Calculated properties

[DD-r2SCAN] m-HfO2, Si substituting for Hf (Si_{Hf}), spin magnetic moments of 1 and 0 μB in charge states -1 and -2, respectively (remark: such values missed their lab check): vertical photoionisation energy for electron release from charge state -2 = 2.21 eV